Computed values

PBE0-D3(BJ)//ωB97X-D3(BJ) predicts that gaseous GeH(OH) (name: hydrido(hydroxo)germanium) (remark: not checked against measurements) has a vertical ionisation energy (VIE) of 9.23 eV, an adiabatic ionization potential of 8.94 eV, an E(neutral) − E(anion) with both at the neutral equilibrium geometry of 0.46 eV, an adiabatic electron affinity (AEA) of 0.64 eV and a vertical detachment energy of the anion of 0.69 eV.

ωB97M-V//ωB97X-D3(BJ) predicts that gaseous SiHF2Cl (name: chlorodifluorosilane) has a vertical ionisation energy (VIE) of 12.75 eV and an adiabatic ionization potential of 12.15 eV.

B2GP-PLYP-D3(BJ)//ωB97X-D3(BJ) gives gaseous Mo(EtCp) (name: (ethylcyclopentadienyl)molybdenum) a vertical ionisation energy (VIE) of 5.89 eV.

B2GP-PLYP-D3(BJ)//ωB97X-D3(BJ) predicts that gaseous TiCp2Me (name: bis(cyclopentadienyl)(methyl)titanium) (remark: not checked against measurements) has a vertical ionisation energy (VIE) of 5.99 eV, an adiabatic ionization potential of 5.96 eV, an E(neutral) − E(anion) with both at the neutral equilibrium geometry of -0.01 eV, an adiabatic electron affinity (AEA) of 0.20 eV and a vertical detachment energy of the anion of 0.22 eV.

r2SCAN-D4//ωB97X-D3(BJ) predicts that gaseous Hf(OMe)4(NCMe) (name: (acetonitrile)tetramethoxohafnium) (remark: not checked against measurements) has a vertical ionisation energy (VIE) of 7.92 eV, an adiabatic ionization potential of 7.60 eV, an adiabatic electron affinity (AEA) of 0.51 eV and a vertical detachment energy of the anion of 2.18 eV.

PBE0-D3(BJ)//ωB97X-D3(BJ) predicts that gaseous Sb(SiH3)2 (name: bis(silyl)antimony) (remark: not checked against measurements) has a vertical ionisation energy (VIE) of 8.23 eV, an adiabatic ionization potential of 8.02 eV, an E(neutral) − E(anion) with both at the neutral equilibrium geometry of 1.85 eV, an adiabatic electron affinity (AEA) of 2.02 eV and a vertical detachment energy of the anion of 2.15 eV.

B2GP-PLYP-D3(BJ)//ωB97X-D3(BJ) gives gaseous GaMe(OMe)2 (name: dimethoxo(methyl)gallium) (remark: not checked against measurements) a vertical ionisation energy (VIE) of 9.96 eV, an adiabatic ionization energy (rearranged cation) of 8.53 eV, an adiabatic electron affinity (AEA) of 0.24 eV and a vertical detachment energy of the anion of 1.38 eV.

B2GP-PLYP-D3(BJ)//ωB97X-D3(BJ) predicts that gaseous TaHF4 (name: tetrafluorohydridotantalum) (remark: not checked against measurements) has a vertical ionisation energy (VIE) of 12.76 eV, an adiabatic ionization energy (rearranged cation) of 10.15 eV, an E(neutral) − E(anion) with both at the neutral equilibrium geometry of 0.33 eV, an adiabatic electron affinity (AEA) of 1.11 eV and a vertical detachment energy of the anion of 2.11 eV.

PBE0-D3(BJ)//ωB97X-D3(BJ) predicts that gaseous Ru(allyl)Cl(CO)3 (name: (allyl)tricarbonylchlororuthenium) (remark: not checked against measurements) has a vertical ionisation energy (VIE) of 9.11 eV, an adiabatic ionization potential of 8.48 eV, an adiabatic EA with rearrangement of the anion of 1.25 eV and a VDE of the anion after isomerisation of 2.73 eV.

ωB97M-V//ωB97X-D3(BJ) predicts that gaseous AlI (name: aluminium monoiodide) has a vertical ionisation energy (VIE) of 8.77 eV and an adiabatic ionization potential of 8.77 eV.

PBE0-D3(BJ)//ωB97X-D3(BJ) predicts that gaseous BCl3(NMe3) (name: trichloro(trimethylamine)boron) (remark: not checked against measurements) has a vertical ionisation energy (VIE) of 9.75 eV and an adiabatic ionization energy (AIE) with the cation as a loose complex of fragments of 8.60 eV.

PBE0-D3(BJ)//ωB97X-D3(BJ) predicts that gaseous In(SiH3)2 (name: bis(silyl)indium) (remark: not checked against measurements) has a vertical ionisation energy (VIE) of 6.89 eV, an adiabatic ionization potential of 6.05 eV, an E(neutral) − E(anion) with both at the neutral equilibrium geometry of 1.23 eV, an adiabatic electron affinity (AEA) of 1.95 eV and a vertical detachment energy of the anion of 2.41 eV.

r2SCAN-D4//ωB97X-D3(BJ) gives gaseous Mo(OH)3 (name: trihydroxomolybdenum) (remark: not checked against measurements) a vertical ionisation energy (VIE) of 8.14 eV, an E(neutral) − E(anion) with both at the neutral equilibrium geometry of 0.46 eV, an adiabatic electron affinity (AEA) of 0.72 eV and a vertical detachment energy of the anion of 0.81 eV.

PBE0-D3(BJ)//ωB97X-D3(BJ) gives gaseous CrO2Me2 (name: dimethyldioxochromium) (remark: not checked against measurements; the double hybrid and the other functionals disagree) a vertical ionisation energy (VIE) of 10.92 eV, an adiabatic ionization energy (rearranged cation) of 8.03 eV and a vertical detachment energy of the anion of 3.05 eV.

B2GP-PLYP-D3(BJ)//ωB97X-D3(BJ) predicts that gaseous GeH3I (name: iodogermane) has a vertical ionisation energy (VIE) of 9.51 eV.

ωB97M-V//ωB97X-D3(BJ) predicts that gaseous VS2 (name: vanadium disulfide) (remark: not checked against measurements; the double hybrid and the other functionals disagree; spin-contaminated) has a vertical ionisation energy (VIE) of 8.82 eV.

ωB97M-V//ωB97X-D3(BJ) gives gaseous Me2NNH2 (name: 1,1-dimethylhydrazine) a vertical ionisation energy (VIE) of 8.80 eV and an adiabatic ionization potential of 7.17 eV.

r2SCAN-D4//ωB97X-D3(BJ) predicts that gaseous AsHEt (name: ethylhydridoarsenic) (remark: not checked against measurements) has a vertical ionisation energy (VIE) of 8.63 eV, an E(neutral) − E(anion) with both at the neutral equilibrium geometry of 0.81 eV, an adiabatic electron affinity (AEA) of 0.94 eV and a vertical detachment energy of the anion of 0.93 eV.

B2GP-PLYP-D3(BJ)//ωB97X-D3(BJ) predicts that gaseous LiMe (name: methyllithium) (remark: not checked against measurements) has a vertical ionisation energy (VIE) of 7.43 eV, an adiabatic ionization potential of 6.75 eV and an E(neutral) − E(anion) with both at the neutral equilibrium geometry of 0.28 eV.

PBE0-D3(BJ)//ωB97X-D3(BJ) gives gaseous CHI2 (name: diiodomethyl radical) (remark: not checked against measurements) a vertical ionisation energy (VIE) of 7.84 eV, an E(neutral) − E(anion) with both at the neutral equilibrium geometry of 0.84 eV, an adiabatic electron affinity (AEA) of 1.78 eV and a vertical detachment energy of the anion of 2.62 eV.

PBE0-D3(BJ)//ωB97X-D3(BJ) gives gaseous Ge(NH2)2 (name: diamidogermanium) (remark: not checked against measurements) a vertical ionisation energy (VIE) of 9.03 eV and an adiabatic ionization potential of 8.54 eV.

PBE0-D3(BJ)//ωB97X-D3(BJ) gives gaseous W(OH)3 (name: trihydroxotungsten) (remark: not checked against measurements; a ground state's spin is unsure) a vertical ionisation energy (VIE) of 7.70 eV, an adiabatic ionization potential of 6.46 eV, an E(neutral) − E(anion) with both at the neutral equilibrium geometry of 0.59 eV and an adiabatic electron affinity (AEA) of 0.75 eV.

B2GP-PLYP-D3(BJ)//ωB97X-D3(BJ) gives gaseous PdMe (name: methylpalladium) (remark: not checked against measurements) a vertical ionisation energy (VIE) of 7.96 eV, an adiabatic ionization potential of 7.86 eV, an E(neutral) − E(anion) with both at the neutral equilibrium geometry of 1.24 eV, an adiabatic electron affinity (AEA) of 1.27 eV and a vertical detachment energy of the anion of 1.26 eV.

CCSD(T)//ωB97X-D3(BJ) predicts that gaseous AlH2(NH3) (name: amminedihydridoaluminium) (remark: not checked against measurements) has a vertical ionisation energy (VIE) of 6.40 eV, an adiabatic ionization potential of 5.52 eV, an adiabatic EA with the anion optimized to a complex of weakly interacting fragments of 0.34 eV and a VDE (fragmented anion, loosely held together) of 1.57 eV.